First-principles data

According to r2SCAN, the Ta2NbB2(061) surface in Cmmm, no. 65 has a work function of 4.21 eV.